DFT results

With HSE06 hybrid DFT, we obtain for a Re dopant on a Ga site in β-Ga2O3 (S = 3/2 center of charge +1 and roughly Cs symmetry, on the Ga site coordinated by 6 O at 2.00 Å on average) a net spin magnetization summed over all Ga sites of 0.07 electrons, a net spin magnetization summed over all O sites of 0.61 electrons and a net spin magnetization summed over all Re sites of 2.31 electrons.